Relaxed structures from a DFT study of an O vacancy near the interface of amorphous ZrO2 on amorphous Al2O3

They can include metastable forms and reference structures, such as a clean host or a free molecule. Learned potentials proposed many of the starting structures, and made any amorphous part.

A periodic cell (Al52O157Zr40, charge -1, net moment 1 μB), relaxed in HSE06:
249
Lattice="11 0 0 0 11 0 0 0 23.5601" pbc="T T T"
Al 3.277 7.134 0.087
O 0.709 4.509 0.155
Zr 0.02 6.556 0.175
Zr 4.634 2.232 0.421
Zr 1.101 9.468 0.397
O 9.609 3.084 0.524
O 3.731 5.41 0.55
O 7.126 7.268 0.477
O 2.286 0.15 0.576
Zr 8.126 1.779 0.791
Zr 4.482 9.974 1.049
O 10.098 8.28 1.06
Zr 8.042 8.921 1.065
O 1.665 7.558 1.253
O 4.377 7.751 1.427
O 8.595 10.935 1.38
O 7.411 4.997 1.599
O 0.865 1.958 1.678
O 6.31 9.813 1.744
Zr 5.329 5.761 1.9
O 4.327 1.05 1.982
O 4.988 3.646 1.998
O 10.225 5.854 2.107
Zr 0.006 3.824 2.177
O 0.739 9.82 2.382
O 6.93 1.6 2.493
O 3.3 9.844 2.676
Zr 2.076 0.586 2.762
O 1.589 4.325 3.131
Zr 10.629 8.068 3.073
O 8.495 8.951 3.111
Zr 2.979 7.906 3.245
Zr 8.268 5.345 3.41
O 3.925 6.103 3.373
O 6.648 6.704 3.366
Zr 7.418 10.811 3.445
Zr 5.193 2.35 3.577
O 9.483 3.61 3.567
O 1.244 7.111 3.898
O 9.096 0.735 4.147
O 3.302 1.562 4.111
O 6.944 3.913 4.203
O 9.387 6.954 4.381
O 6.076 9.565 4.439
O 0.988 0.73 4.465
Zr 2.706 4.949 4.645
O 4.434 3.859 4.714
Zr 7.464 7.968 4.859
O 6.555 1.376 4.983
Zr 8.362 2.489 4.997
O 10.88 8.959 4.978
O 3.488 8.402 5.104
Zr 10.395 10.84 5.521
O 8.467 9.704 5.638
O 1.838 3.382 5.682
O 7.523 5.983 5.681
Zr 2.338 1.39 5.97
Zr 5.86 4.719 5.996
O 1.626 5.922 6.142
Zr 10.922 7.152 6.075
Zr 4.794 9.47 6.139
O 4.163 0.44 6.308
O 9.993 1.913 6.27
O 10.233 5.174 6.294
O 4.171 5.877 6.408
O 6.527 8.34 6.637
O 7.745 3.495 6.661
O 1.271 10.874 6.772
O 4.928 3.268 7.233
Zr 0.76 4.134 7.241
O 1.127 8.095 7.441
Zr 8.525 5.255 7.514
Zr 5.683 1.405 7.613
Zr 2.918 6.9 7.635
O 9.419 7.3 7.626
Zr 7.814 9.741 7.569
O 9.911 10.475 7.58
O 7.748 0.842 7.702
O 1.577 2.319 7.93
O 3.796 8.722 7.873
O 5.825 10.334 7.939
O 6.455 5.311 7.964
Zr 9.561 1.611 8.264
O 10.026 3.724 8.406
O 1.53 5.488 8.532
Zr 0.75 9.873 8.46
O 4.003 1.006 8.909
Zr 5.132 4.291 9.075
O 6.171 2.467 9.292
O 4.032 6.08 9.381
O 10.996 0.722 9.526
O 8.634 5.587 9.543
O 8.355 9.248 9.461
Zr 4.361 9.95 9.578
Zr 2.302 1.781 9.781
O 3.251 3.648 9.758
O 2.204 10.403 9.785
Zr 9.48 7.454 9.907
O 0.042 8.735 10.037
O 8.974 2.187 10.128
O 5.816 8.527 10.275
O 2.234 7.43 10.385
Zr 2.141 5.345 10.47
O 0.852 3.737 10.648
Zr 9.62 4.073 10.633
O 5.865 0.011 10.694
O 5.651 4.143 11.094
O 10.648 6.071 11.101
Zr 4.343 7.391 11.064
Zr 5.63 1.944 11.173
Zr 7.306 9.644 11.199
Zr 10.211 0.875 11.468
O 3.722 1.665 11.487
O 8.492 7.877 11.586
Zr 1.552 8.988 11.594
O 3.637 9.233 11.568
O 1.319 1.444 11.736
O 8.263 0.343 11.945
O 8.28 4.448 12.131
Al 6.578 5.079 12.245
O 3.21 5.906 12.189
O 10.212 2.741 12.267
O 10.95 10.132 12.309
Al 0.912 3.186 12.368
Al 2.746 1.223 12.924
Al 10.801 6.283 12.875
O 6.488 2.064 12.975
O 1.132 7.481 13.049
Al 7.573 7.304 13.073
O 6.973 9.066 13.148
O 0.71 4.787 13.227
O 2.091 10.498 13.442
Al 8.121 1.319 13.536
O 2.206 2.876 13.573
O 9.154 6.307 13.705
O 4.247 0.633 13.836
Al 2.736 6.586 13.797
O 9.832 0.76 13.869
O 6.629 4.634 14.009
Al 8.409 4.549 14.095
Al 0.316 10.689 14.083
O 3.532 8.181 14.169
Al 5.637 1.488 14.433
Al 3.57 10.01 14.433
O 8.649 2.824 14.457
O 4.397 5.868 14.645
O 7.041 0.41 14.724
Al 6.856 9.623 14.835
Al 1.521 4.072 14.854
O 6.762 7.361 14.932
O 0.835 1.194 15.128
Al 10.216 2.125 15.104
Al 4.895 7.531 15.191
Al 5.423 4.614 15.27
O 1.965 5.812 15.26
O 5.172 9.491 15.44
O 10.802 9.64 15.407
O 5.235 2.817 15.547
O 10.827 3.828 15.503
O 8.233 9.161 15.845
O 8.417 5.214 15.97
O 3.053 10.786 15.962
Al 8.199 7.293 16.087
Al 2.183 1.325 16.239
O 2.387 3.178 16.185
O 9.973 7.075 16.404
O 9.602 1.214 16.5
Al 9.311 10.414 16.542
Al 10.226 5.183 16.611
Al 0.043 8.454 16.691
O 4.316 7.35 16.859
Al 2.242 6.236 16.996
O 5.834 4.87 17.05
Al 4.347 10.305 17.166
Al 5.485 2.429 17.318
O 1.613 7.909 17.345
O 5.267 0.756 17.416
O 7.231 2.847 17.54
Al 7.623 4.656 17.499
O 0.699 5.49 17.547
Al 8.481 1.644 17.75
O 7.349 7.143 17.68
O 10.344 9.702 17.819
O 8.008 10.964 17.819
O 2.453 1.533 17.949
Al 2.51 3.374 17.974
Al 5.611 7.622 17.995
O 9.564 4.364 18.113
O 3.167 5.168 18.082
O 5.543 9.349 18.191
O 2.975 10.06 18.397
O 4.382 3.162 18.588
Al 4.879 4.978 18.624
Al 2.124 8.648 18.878
Al 6.897 10.209 18.909
O 1.138 3.534 19.149
Al 0.119 5.039 19.224
O 7.59 5.102 19.243
O 9.108 2.043 19.317
Al 2.662 0.493 19.45
O 5.293 6.578 19.354
Al 10.677 10.368 19.426
Al 7.996 6.934 19.454
O 9.727 6.821 19.669
O 7.66 8.821 19.705
O 0.838 0.619 19.762
Al 8.786 3.821 19.766
O 0.661 8.968 19.837
O 1.11 6.22 20.176
O 3.025 7.912 20.176
O 6.672 0.404 20.273
Al 0.974 2.297 20.401
O 2.726 1.99 20.473
O 5.312 4.43 20.451
Al 3.948 3.209 20.581
Al 10.996 7.532 20.607
O 9.427 10.776 20.569
Al 8.232 1.266 20.702
O 10.221 4.213 20.747
O 3.723 10.621 20.761
O 7.787 3.023 21.025
Al 2.676 6.301 21.015
Al 5.695 6.072 21.173
O 7.245 6.94 21.166
Al 5.247 0.27 21.442
O 2.959 4.519 21.353
Al 7.23 8.674 21.413
Al 3.942 8.867 21.392
O 5.035 2.216 21.594
O 5.643 9.351 21.686
Al 6.348 3.457 21.836
O 4.303 6.945 21.936
O 0.434 2.409 22.111
O 0.038 8.04 22.308
Al 9.497 10.624 22.322
O 8.442 1.015 22.47
Al 10.323 3.849 22.566
O 6.366 5.065 22.588
O 8.375 9.293 22.595
O 1.934 6.343 22.666
O 9.397 5.49 22.958
Al 2.474 4.544 23.122
O 3.106 8.926 23.054
O 0.034 10.937 23.072
O 5.067 0.337 23.22
O 2.759 2.775 23.446
Al 1.255 1.544 23.508
O 6.562 2.693 23.486
Al 7.725 5.704 23.524

A periodic cell (Al52O157Zr40, charge -2), relaxed in HSE06:
249
Lattice="11 0 0 0 11 0 0 0 23.5601" pbc="T T T"
Al 3.289 7.137 0.073
O 0.722 4.514 0.152
Zr 0.033 6.562 0.172
Zr 4.646 2.239 0.425
Zr 1.111 9.476 0.403
O 9.618 3.092 0.52
O 3.743 5.411 0.535
O 7.153 7.267 0.471
O 2.291 0.163 0.564
Zr 8.135 1.786 0.781
Zr 4.5 9.975 1.031
O 10.121 8.286 1.056
Zr 8.062 8.922 1.058
O 1.688 7.559 1.233
O 4.398 7.749 1.407
O 8.617 10.941 1.357
O 7.419 4.992 1.603
O 0.878 1.97 1.675
O 6.331 9.816 1.715
Zr 5.335 5.765 1.903
O 4.336 1.054 1.977
O 4.993 3.65 1.995
O 10.247 5.866 2.1
Zr 0.019 3.838 2.188
O 0.751 9.819 2.382
O 6.928 1.605 2.454
O 3.302 9.849 2.63
Zr 2.09 0.595 2.759
O 1.59 4.335 3.15
Zr 10.635 8.058 3.082
O 8.519 8.954 3.097
Zr 2.984 7.906 3.211
Zr 8.26 5.343 3.429
O 3.931 6.101 3.361
O 6.653 6.711 3.352
Zr 7.439 10.826 3.427
Zr 5.202 2.359 3.58
O 9.491 3.619 3.57
O 1.257 7.105 3.889
O 9.121 0.743 4.121
O 3.304 1.58 4.099
O 6.942 3.907 4.2
O 9.39 6.949 4.378
O 6.106 9.566 4.393
O 1 0.734 4.459
O 4.439 3.869 4.718
Zr 2.715 4.973 4.671
Zr 7.476 7.979 4.848
O 6.586 1.356 4.926
Zr 8.371 2.486 4.995
O 3.517 8.454 5.017
O 10.889 8.95 4.984
Zr 10.403 10.841 5.52
O 8.474 9.72 5.623
O 1.858 3.397 5.694
O 7.521 5.982 5.67
Zr 2.338 1.399 5.976
Zr 5.854 4.729 6.015
Zr 10.938 7.154 6.1
Zr 4.807 9.501 6.091
O 1.645 5.937 6.168
O 4.176 0.467 6.272
O 9.985 1.901 6.26
O 10.244 5.18 6.296
O 4.183 5.902 6.417
O 7.761 3.503 6.65
O 6.535 8.348 6.609
O 1.264 10.882 6.767
O 4.939 3.263 7.238
Zr 0.768 4.146 7.261
Zr 8.531 5.253 7.515
O 1.126 8.094 7.47
O 9.416 7.297 7.623
Zr 7.816 9.752 7.562
O 9.904 10.483 7.574
O 7.737 0.852 7.713
Zr 5.643 1.383 7.666
Zr 2.95 6.929 7.71
O 3.77 8.775 7.741
O 1.548 2.316 7.923
O 5.828 10.321 7.913
O 6.454 5.3 7.977
Zr 9.557 1.615 8.264
O 10.016 3.725 8.4
Zr 0.745 9.871 8.469
O 1.487 5.497 8.555
O 3.956 1.01 8.872
Zr 5.121 4.274 9.095
O 6.154 2.454 9.321
O 4 6.028 9.387
O 10.986 0.722 9.527
O 8.627 5.58 9.544
O 8.342 9.25 9.454
Zr 4.367 9.828 9.558
Zr 2.306 1.759 9.771
O 3.234 3.62 9.754
O 2.184 10.372 9.794
Zr 9.47 7.454 9.914
O 0.004 8.753 10.034
O 8.968 2.19 10.126
O 5.856 8.49 10.294
O 2.134 7.394 10.427
Zr 2.12 5.335 10.489
Zr 9.608 4.073 10.645
O 0.817 3.74 10.667
O 5.849 10.998 10.689
Zr 4.32 7.401 11.023
O 5.644 4.134 11.113
O 10.608 6.071 11.127
Zr 5.627 1.917 11.197
Zr 7.295 9.647 11.196
Zr 10.208 0.863 11.466
O 3.716 1.665 11.491
O 8.495 7.889 11.592
Zr 1.55 8.978 11.586
O 3.614 9.22 11.619
O 1.312 1.439 11.74
O 8.258 0.352 11.954
O 8.273 4.434 12.151
O 3.148 5.895 12.204
O 10.195 2.718 12.283
Al 6.567 5.08 12.262
O 10.942 10.133 12.321
Al 0.892 3.175 12.377
Al 2.738 1.218 12.922
Al 10.784 6.284 12.893
O 6.49 2.06 12.996
Al 7.561 7.296 13.055
O 1.101 7.485 13.092
O 0.668 4.772 13.25
O 6.965 9.058 13.152
Al 8.121 1.313 13.548
O 2.08 10.511 13.466
O 2.194 2.873 13.578
O 9.137 6.31 13.727
O 4.25 0.628 13.827
Al 2.699 6.601 13.793
O 9.819 0.746 13.899
O 6.617 4.614 14.027
Al 8.398 4.543 14.097
Al 0.311 10.687 14.087
O 3.503 8.179 14.212
Al 5.637 1.474 14.44
Al 3.562 10.009 14.431
O 8.645 2.82 14.477
O 7.037 0.395 14.739
O 4.387 5.853 14.66
Al 6.849 9.6 14.839
Al 1.511 4.075 14.853
O 6.739 7.371 14.954
O 0.83 1.197 15.14
Al 10.214 2.122 15.115
Al 4.876 7.514 15.197
Al 5.408 4.596 15.279
O 1.955 5.811 15.265
O 10.802 9.64 15.418
O 10.826 3.82 15.527
O 5.163 9.492 15.457
O 5.23 2.792 15.572
O 8.235 9.152 15.849
O 8.415 5.213 15.981
O 3.071 10.811 15.963
Al 8.197 7.283 16.078
Al 2.184 1.336 16.235
O 2.39 3.186 16.185
O 9.971 7.071 16.412
O 9.612 1.213 16.516
Al 9.312 10.412 16.538
Al 10.231 5.183 16.617
Al 0.039 8.449 16.694
O 4.293 7.332 16.871
Al 2.257 6.241 16.992
O 5.83 4.864 17.058
Al 4.352 10.302 17.162
Al 5.49 2.413 17.34
O 1.61 7.909 17.346
O 5.284 0.738 17.483
Al 7.617 4.661 17.504
O 0.709 5.493 17.549
O 7.234 2.847 17.556
O 7.346 7.136 17.678
Al 8.486 1.644 17.754
O 10.339 9.697 17.824
O 8.006 10.967 17.814
O 2.458 1.54 17.947
Al 2.508 3.38 17.972
Al 5.606 7.609 17.989
O 9.575 4.369 18.124
O 3.167 5.164 18.09
O 5.534 9.332 18.189
O 2.971 10.061 18.388
O 4.383 3.159 18.597
Al 4.878 4.974 18.628
Al 2.126 8.65 18.874
Al 6.878 10.221 18.891
O 1.14 3.532 19.151
Al 0.125 5.038 19.221
O 7.596 5.107 19.246
O 9.122 2.044 19.317
Al 2.667 0.495 19.441
O 5.292 6.574 19.353
Al 7.999 6.946 19.446
Al 10.68 10.368 19.424
O 9.727 6.835 19.667
O 7.657 8.836 19.69
O 0.843 0.619 19.755
Al 8.793 3.825 19.766
O 0.668 8.971 19.837
O 1.113 6.223 20.171
O 3.03 7.915 20.168
O 6.677 0.406 20.268
Al 0.978 2.294 20.4
O 2.728 1.986 20.474
O 5.316 4.433 20.452
Al 3.951 3.207 20.576
Al 0 7.535 20.605
O 9.435 10.778 20.569
Al 8.237 1.266 20.695
O 10.226 4.218 20.75
O 3.732 10.623 20.747
O 7.786 3.022 21.011
Al 2.683 6.303 21.004
Al 5.707 6.077 21.168
O 7.248 6.956 21.152
O 2.962 4.519 21.341
Al 5.251 0.279 21.434
Al 7.237 8.688 21.399
Al 3.95 8.871 21.382
O 5.043 2.217 21.582
O 5.648 9.358 21.684
Al 6.353 3.462 21.827
O 4.311 6.947 21.926
O 0.442 2.413 22.109
O 0.043 8.041 22.302
Al 9.502 10.631 22.324
O 8.448 1.022 22.459
Al 10.335 3.856 22.569
O 6.388 5.071 22.576
O 8.383 9.297 22.584
O 1.944 6.345 22.654
O 9.409 5.494 22.956
O 3.118 8.931 23.041
Al 2.484 4.548 23.114
O 0.041 10.939 23.067
O 5.074 0.349 23.209
O 2.772 2.781 23.439
Al 1.265 1.554 23.507
O 6.568 2.701 23.473
Al 7.74 5.697 23.534

A periodic cell (Al104O315Zr80, charge +2), relaxed in HSE06:
499
Lattice="11 11 0 -11 11 0 0 0 23.5601" pbc="T T T"
O 0.713 4.506 0.149
Al 3.297 7.138 0.071
Zr 0.03 6.552 0.152
O 0.726 15.522 0.167
Zr 0.017 17.547 0.228
Zr 1.089 9.458 0.403
Zr -6.379 13.214 0.437
Zr 4.622 13.265 0.44
Zr 1.14 20.479 0.352
O -1.39 3.082 0.519
O 6.992 7.207 0.543
O -3.869 7.26 0.453
O -8.681 11.161 0.522
O -1.379 14.072 0.535
O 3.845 16.354 0.521
O 3.755 5.42 0.553
O 2.288 11.136 0.603
Zr -2.878 12.809 0.819
Zr 8.113 12.8 0.794
Zr -2.929 8.877 1.042
Zr 4.429 10.001 1.034
O -0.895 8.269 1.06
Zr 7.951 8.87 1.055
Zr -6.523 9.978 1.056
O -1.107 19.15 1.069
O 1.64 7.56 1.277
O 4.351 7.775 1.433
O -2.458 10.935 1.423
O 8.516 10.941 1.408
O -6.645 7.696 1.461
O 1.382 18.634 1.469
O 0.871 1.948 1.649
O -3.585 4.99 1.569
O -3.577 15.967 1.59
O -4.696 9.735 1.739
O 0.861 12.932 1.692
O 6.245 9.814 1.762
Zr 5.373 5.797 1.877
Zr -5.653 5.721 1.982
O -6.617 12.007 1.995
O 4.306 12.079 2.006
O -6.015 14.627 2.009
Zr 0.031 3.801 2.149
O -0.779 5.843 2.111
O 5.001 14.654 2.065
O -0.79 16.743 2.124
Zr -0.002 14.79 2.216
O 0.607 20.945 2.289
O 0.731 9.807 2.4
O -7.811 9.801 2.61
O 6.933 12.646 2.565
O 3.307 9.855 2.715
Zr -8.976 11.576 2.746
O -4.005 12.626 2.661
Zr 2.071 11.58 2.777
Zr -0.331 19.147 2.997
O 1.625 4.301 3.091
Zr -0.324 8.023 3.073
O -2.493 8.904 3.112
O 8.478 9.007 3.118
Zr 2.997 7.899 3.235
Zr -2.667 5.333 3.331
Zr -3.562 10.736 3.339
O 1.564 15.266 3.25
Zr 2.957 18.873 3.264
O 3.965 6.114 3.377
O -4.323 6.651 3.429
O 6.701 6.717 3.354
Zr 7.411 10.809 3.362
Zr -2.69 16.349 3.377
O 3.902 17.082 3.415
O -1.477 3.581 3.546
Zr 5.163 13.346 3.616
Zr -5.822 13.381 3.6
O -1.544 14.545 3.566
O 1.292 7.032 3.882
O 1.223 18.111 4.008
O -7.685 12.517 4.107
O 3.257 12.617 4.129
O -4.065 14.953 4.207
O -3.941 3.995 4.28
O -2.019 11.631 4.31
O 8.998 11.712 4.293
O -1.565 18 4.338
O -1.612 6.911 4.412
O -10.044 11.76 4.44
O -4.857 9.648 4.5
O 6.145 9.614 4.502
O 1 11.702 4.516
Zr 2.673 4.99 4.61
O -6.603 14.876 4.729
O 4.497 14.89 4.744
Zr 2.736 15.903 4.697
Zr -3.531 7.936 4.931
Zr 7.536 7.979 4.864
O -0.033 20.03 4.903
O -0.052 8.915 4.963
Zr -2.683 13.486 5.027
Zr 8.4 13.545 5.041
O 3.483 8.345 5.148
O -7.463 8.475 5.065
O 6.474 12.529 5.148
O -4.602 12.578 5.299
Zr -0.575 10.776 5.528
Zr 10.405 10.833 5.543
O 1.815 3.383 5.646
O -3.434 17.003 5.669
O -2.405 9.469 5.764
O 8.607 9.532 5.766
O -3.528 6.061 5.92
Zr -8.644 12.421 5.933
O 1.991 14.346 5.866
Zr 0.031 18.168 5.941
Zr 2.383 12.321 6.005
Zr -5.143 15.755 5.955
Zr -0.143 7.091 6.096
Zr 4.825 9.387 6.133
O 4.223 11.345 6.134
Zr 5.855 15.753 6.091
O 1.554 5.886 6.156
Zr -6.197 9.515 6.156
O -1.013 12.978 6.244
O -0.748 16.207 6.232
O 1.674 16.912 6.189
O -0.898 1.986 6.323
O -0.829 5.099 6.312
O 4.138 5.901 6.407
O -6.851 11.49 6.424
O 4.198 16.907 6.496
O -3.249 3.425 6.75
O 6.543 8.312 6.669
O -4.521 8.408 6.685
O -9.682 10.877 6.718
O -3.295 14.547 6.677
O 1.315 10.817 6.818
Zr 0.723 4.057 7.201
O 4.898 14.199 7.226
Zr 0.722 15.176 7.222
Zr 5.786 12.378 7.268
O -6.086 14.348 7.265
O 1.152 19.108 7.429
O 1.092 8.057 7.455
Zr -5.185 12.522 7.462
Zr -2.487 16.317 7.469
Zr -2.507 5.205 7.596
Zr 2.858 6.885 7.607
Zr 7.827 9.698 7.621
Zr -3.175 9.788 7.597
O -1.062 10.511 7.569
O 9.982 10.491 7.632
O 7.811 11.779 7.558
O -1.514 7.186 7.73
O -3.169 11.9 7.731
O -1.492 18.26 7.653
Zr 2.908 17.87 7.757
O -7.193 8.742 7.947
O 5.791 10.371 7.906
O -4.549 16.414 7.93
O 1.721 2.324 7.96
O 3.791 8.719 8.03
O -5.145 10.448 7.952
O 1.137 13.287 8.014
O -4.565 5.126 8.108
Zr -1.278 12.647 8.243
Zr -1.45 1.596 8.271
O -1.046 14.897 8.421
Zr 0.845 20.941 8.401
O -0.961 3.683 8.488
O 1.576 5.363 8.53
Zr 0.696 9.825 8.477
O 3.672 11.979 8.552
O 1.582 16.424 8.57
Zr -5.86 15.383 9.027
O -6.767 12.107 9.118
Zr 5.122 15.006 9.143
O 6.067 13.103 9.225
O 3.977 6.118 9.307
O -2.585 9.197 9.434
Zr 4.198 10.22 9.431
O -4.756 13.688 9.37
O 8.405 9.158 9.471
Zr -6.632 10.022 9.507
O 4.149 16.93 9.463
O 0.031 0.784 9.559
O -2.404 5.53 9.618
O -0.06 11.598 9.59
O -2.492 16.722 9.572
O -8.705 10.547 9.715
Zr 2.168 12.792 9.717
Zr -1.294 18.545 9.736
O 2.122 10.383 9.827
O 3.202 14.567 9.807
Zr -1.493 7.371 9.898
Zr -8.773 12.799 9.879
O 3.396 3.659 9.999
O 0.203 19.805 10.032
O -5.157 8.502 10.134
O 0.054 8.673 10.088
O 8.872 13.115 10.143
O -1.914 13.231 10.106
O 2.385 18.386 10.2
O 2.184 7.343 10.388
Zr 2.04 5.28 10.476
Zr 2.155 16.332 10.534
O 0.889 3.585 10.631
Zr -1.422 3.993 10.648
O 5.927 10.535 10.564
O 0.875 14.649 10.566
Zr -1.242 15.085 10.552
O 6.233 7.593 10.762
O -5.167 10.872 10.8
Zr -5.58 12.725 10.911
Zr -6.451 7.235 11.018
Zr 4.277 7.189 11.024
O -5.083 16.045 11.049
O -0.138 17.016 10.98
Al -3.566 17.216 10.961
O -0.3 5.96 11.059
Zr 5.923 12.517 11.145
O 5.709 14.744 11.101
Zr -3.629 9.567 11.164
O 3.911 12.255 11.243
O 3.739 9.08 11.265
O -7.296 9.102 11.38
O -2.402 18.554 11.446
Zr 7.363 9.304 11.472
Zr 10.15 11.82 11.501
Zr -0.823 11.897 11.49
O -7.414 12.537 11.543
O -2.501 7.808 11.574
Zr 1.545 8.975 11.572
Zr 1.632 19.948 11.584
O 1.391 12.426 11.672
O 1.22 1.379 11.85
O -2.777 11.346 11.86
O -2.736 15.76 11.874
O 8.135 11.289 11.957
O -4.782 6.452 12.143
O -2.747 4.4 12.162
O 3.277 5.913 12.207
O 3.394 16.931 12.171
O -0.83 2.719 12.26
Al -4.48 4.698 12.287
O -0.05 10.148 12.3
O -0.731 13.831 12.25
Al 1.025 14.117 12.314
O -0.061 21.056 12.289
Al 0.876 3.14 12.4
Al -4.301 15.161 12.385
O -4.423 13.426 12.484
Al -0.212 6.247 12.846
Al 2.878 12.145 12.776
Al -0.005 17.187 12.807
O 1.286 18.44 12.925
O 1.113 7.455 13.009
Al -8.331 12.204 13.023
O 6.497 13.022 13.027
O 1.076 15.769 13.04
Al -3.418 7.266 13.076
O -3.993 9.042 13.103
O 0.731 4.781 13.175
O 6.723 9.163 13.237
O -8.882 10.381 13.376
O 2.12 10.483 13.363
Al -2.987 12.457 13.395
O 2.334 13.765 13.509
O 2.209 2.899 13.567
O -1.873 6.262 13.65
Al 8.081 12.223 13.625
Al 2.718 6.598 13.813
O 4.298 11.584 13.77
O 9.819 11.703 13.841
O -1.238 11.83 13.775
O -1.334 16.964 13.845
Al 2.856 17.544 13.791
O -6.84 11.686 13.948
Al 0.303 10.739 14.049
O -4.245 15.858 13.975
Al 0.306 21.612 14.048
O -4.382 4.562 14.059
O -7.354 8.15 14.122
Al -2.588 4.503 14.15
O 3.459 8.225 14.162
O -2.408 13.936 14.321
Al -2.456 15.728 14.288
Al -7.437 9.957 14.424
O -2.347 2.767 14.479
Al 3.542 10.052 14.457
O -4.066 11.539 14.5
Al 5.635 12.438 14.471
O 4.41 5.947 14.609
Al -4.119 9.738 14.718
O 4.414 16.834 14.72
O 7.011 11.359 14.839
Al 1.563 15.074 14.784
Al 1.557 4.054 14.868
O -4.179 7.312 14.867
O 0.878 1.147 15.025
Al 6.765 9.498 14.956
Al -5.605 12.285 15.013
Al -0.838 13.19 15.004
Al -0.762 2.095 15.081
O 0.778 12.247 15.064
Al -6.014 7.51 15.179
Al -5.482 15.782 15.247
O 1.954 16.838 15.218
O 1.986 5.79 15.262
Al 4.756 7.598 15.28
Al 5.418 15.548 15.334
O 6.526 7.532 15.407
O -5.776 9.587 15.359
O -0.216 9.708 15.387
O -5.677 14.01 15.443
O -0.178 14.873 15.415
O -0.177 20.62 15.408
O -0.155 3.814 15.462
O 5.021 9.557 15.529
O 5.225 13.736 15.633
O -2.8 9.264 15.784
O 8.249 9.178 15.891
O 3.029 10.904 15.945
O -2.551 5.184 15.956
O -8.035 10.644 15.966
O -2.626 16.281 16.031
Al -2.793 7.37 16.068
O 2.369 14.229 16.149
O 2.382 3.098 16.18
Al -8.842 12.244 16.24
Al 2.124 12.398 16.197
Al -2.847 18.372 16.189
O -1.035 7.119 16.343
O -1.464 12.306 16.418
Al -1.695 10.494 16.511
O 9.666 12.211 16.509
O -1.064 18.115 16.483
Al -0.755 5.185 16.59
Al 9.308 10.423 16.572
Al -0.782 16.248 16.586
Al 0.024 8.502 16.674
Al 0.042 19.467 16.713
O -6.55 7.538 16.845
O -5.82 11.932 16.792
O 4.108 7.278 16.922
Al 2.299 6.275 17.012
O 5.886 15.9 17.048
Al 2.177 17.232 16.963
Al -6.648 10.291 17.101
O -5.195 15.898 17.099
Al 4.303 10.311 17.174
Al -5.487 13.65 17.234
O 1.566 7.939 17.343
O 1.631 18.915 17.346
Al 5.499 13.355 17.406
Al -3.339 4.62 17.489
O 0.703 5.519 17.524
O 0.682 16.501 17.544
O 7.241 13.824 17.572
O -3.758 13.943 17.571
Al -3.381 15.829 17.625
O -3.599 7.244 17.665
O 5.308 11.677 17.671
Al -2.5 12.747 17.746
O -0.69 9.764 17.797
O 8.018 10.993 17.83
O -3.005 11.068 17.797
Al 8.536 12.657 17.759
O -3.626 18.017 17.794
O -0.634 20.723 17.833
Al 5.577 7.533 17.936
O -8.533 12.468 17.945
O 2.432 12.581 17.911
Al 2.521 14.414 17.949
Al 2.503 3.322 17.969
Al -5.302 7.766 18.015
O 3.192 16.232 18.015
O -1.431 4.336 18.084
O 3.129 5.101 18.102
O 5.509 9.26 18.117
O -1.462 15.461 18.138
O -5.367 9.538 18.165
O -7.939 10.052 18.426
O 2.935 10.089 18.378
O -6.602 14.107 18.565
O 4.367 14.202 18.556
Al 4.899 16.043 18.582
Al 4.817 4.952 18.671
Al 6.773 10.28 18.829
Al 2.105 8.668 18.869
Al 2.156 19.65 18.879
Al -3.972 10.242 18.963
O 1.11 3.51 19.11
O 1.16 14.584 19.143
O -3.381 5.118 19.222
Al 0.134 5.052 19.201
Al 0.118 16.066 19.239
O -1.847 2.029 19.337
O -5.644 6.654 19.32
O -1.881 13.095 19.328
O 5.241 6.556 19.355
Al -2.956 6.931 19.427
Al -0.324 10.405 19.413
Al 2.648 11.537 19.42
O -3.41 16.128 19.402
Al -0.329 21.362 19.45
Al -8.352 11.478 19.478
Al -3.008 17.996 19.548
O -1.231 6.801 19.627
O -3.277 8.829 19.71
O 7.577 8.885 19.677
O 0.826 11.665 19.743
Al -2.197 3.814 19.762
O 0.635 8.993 19.822
O -10.165 11.612 19.773
Al -2.208 14.856 19.819
O -1.286 17.904 19.768
O 0.699 19.984 19.852
O 1.127 6.22 20.171
O 2.996 7.943 20.182
O 1.098 17.237 20.232
O 3.038 18.911 20.199
O 6.65 11.41 20.292
O -4.306 11.45 20.273
Al 0.94 2.301 20.384
O 2.725 13.029 20.449
Al 0.972 13.342 20.398
O 5.289 15.476 20.387
O -8.294 12.999 20.462
O -5.72 15.409 20.457
Al 0.012 7.536 20.587
O -1.578 10.814 20.563
O 9.425 10.752 20.604
Al -7.077 14.203 20.634
Al 3.94 14.254 20.562
O -0.766 4.212 20.74
O 3.694 10.655 20.747
Al 8.229 12.246 20.699
Al -2.743 12.307 20.729
Al 0.016 18.579 20.664
O -7.275 10.639 20.796
O -0.746 15.222 20.763
Al 2.682 6.316 21.018
O 7.776 14.011 20.996
Al 2.667 17.314 21.047
Al -5.241 6.076 21.104
O -3.693 6.945 21.149
O -3.183 14.033 21.087
Al 5.691 6.08 21.161
O -3.805 18.027 21.216
O 2.942 4.525 21.368
Al -3.734 8.667 21.414
Al 7.169 8.773 21.38
Al -7.029 8.892 21.377
Al 3.906 8.906 21.384
Al 5.211 11.309 21.445
O 2.951 15.545 21.378
Al -5.729 11.277 21.452
O -5.321 9.36 21.637
O -5.969 13.209 21.625
O 5.016 13.263 21.595
O 5.586 9.404 21.738
Al 6.355 14.449 21.827
Al -4.653 14.452 21.85
O -6.616 6.947 21.907
O 4.29 6.952 21.931
O 0.429 2.402 22.104
O 0.44 13.412 22.12
O 0.038 8.037 22.296
Al -1.489 10.642 22.315
Al 9.473 10.62 22.357
O 0.11 19.085 22.377
O -4.598 5.064 22.518
O -2.55 12.019 22.507
O 8.435 12.028 22.485
Al -0.67 3.845 22.554
O -2.599 9.302 22.596
O 8.314 9.308 22.62
Al -0.663 14.855 22.581
O -4.627 16.062 22.567
O 1.937 6.352 22.679
O 2.02 17.399 22.77
O -1.593 5.487 22.953
O -1.605 16.501 22.97
Al 2.485 4.555 23.135
O -7.821 8.888 23.081
O 3.077 8.932 23.057
O 0.036 10.943 23.085
Al 2.49 15.547 23.147
O 0.024 21.928 23.088
O -5.897 11.316 23.23
O 5.029 11.391 23.231
O 2.764 2.782 23.447
Al 1.265 1.544 23.478
Al -3.274 5.696 23.486
Al 1.25 12.534 23.514
O -4.445 13.687 23.523
O 6.553 13.716 23.5
O 2.746 13.776 23.472
Al -3.284 16.704 23.517
Al 3.532 18.077 23.536
